When vacancy-compensated Ba-doped Pca2₁ Hf₀.₅Zr₀.₅O₂, Ba on 3.12% of cation sites and vacancies on 1.56% of O sites ((001) film, biaxial strain ε = +1%, one quasi-random cation arrangement in a Zr₁₆Hf₁₅BaO₆₃ cell) is calculated with r²SCAN+rVV10, the cell volume normalized per cation site is 34.31 Å^3, the mean polar shift of the anions from ideal fluorite positions is 0.279 Å and the average in-plane normal stress, (σ_1 + σ_2)/2, tension positive is 4.2 GPa.